DFT results

compound; space group; system; theory; theoretical bandgap [eV]; expt.
orthorhombic AgGaTe2; Amm2; -; PBEsol; 0.0; AgGaTe2 (chalcopyrite, I-42d): band gap = 1.35 eV
BeCu2GeSe4; I-42m; -; PBEsol; 0.0; -
TiMo3Se5Te3; Cm; -; OFR2; 0.0; -
tetragonal USbBi; P4/nmm; biaxially strained by +3.6% in the (100) plane; PBEsol; 0.0; -